Calculated properties

LDA gives monoclinic Sc8P3I3 in No. 12 (remark: doubtful: it includes the strain energy of another functional's geometry) a formation energy of -0.98 eV per atom.

r2SCAN gives trigonal MgCd2SnS4 in No. 156 a formation energy of -0.82 eV per atom.

PBE+U predicts that tetragonal MgGd2Ge2 in No. 127 has a formation energy of -0.75 eV per atom.

SevenNet-l3i5 (machine-learned potential) gives tetragonal FeCoNi in No. 107 (remark: doubtful: it relaxed to a cell whose proportions differ from the given one's by over 8%) a formation energy of -0.04 eV per atom.

r2SCAN+rVV10 gives hexagonal ThCo2 in No. 191 (remark: doubtful: a missing or small moment may come from starting with too little spin, or none) a formation energy of -0.01 eV per atom.

LDA predicts that orthorhombic PbSiCSn in No. 25 (remark: doubtful: it includes the strain energy of another functional's geometry) has a formation energy of 0.43 eV per atom.

MACE-MPA-0 (machine-learned potential) gives rhombohedral Ga4NP2As in No. 160 a formation energy of -0.25 eV per atom.

PBE+D3 predicts that trigonal trimagnesium diphosphide in No. 164 (remark: doubtful: it includes the strain energy of another functional's geometry) has a formation energy of -0.71 eV per atom. As measured, Mg3P2 (Ia-3) has a formation enthalpy of -464.42 kJ/mol, or -0.96269 eV/atom (298 K).

WC predicts that cubic LiMgAgSn in No. 216 has a formation energy of -0.30 eV per atom.

MACE-MPA-0 (machine-learned potential) predicts that Ta5W3C8 in R-3m has a formation energy of -0.32 eV per atom.

LAK gives monoclinic Cd6SSe2Te3 in No. 5 (remark: doubtful: it includes the strain energy of another functional's geometry) a formation energy of -0.52 eV per atom.

r2SCAN gives orthorhombic calcium carbonate in No. 62 a formation energy of -2.45 eV per atom. In experiments on CaCO3 (Pnma), the formation enthalpy is -1207 kJ/mol, or -2.502 eV/atom (BaCO3 type, 298 K).

PBE gives tetragonal Sr2TiTaO6 in No. 123 a formation energy of -3.06 eV per atom.

PBE predicts that orthorhombic HfZr2NbN4 in No. 65 (remark: doubtful: it includes the strain energy of another functional's geometry) has a formation energy of -1.54 eV per atom.

PBEsol predicts that monoclinic Sc2AlGaO6 in No. 8 has a formation energy of -3.08 eV per atom.

PBE gives tetragonal ordered AlP0.5Sb0.5 in No. 115 a formation energy of -0.32 eV per atom.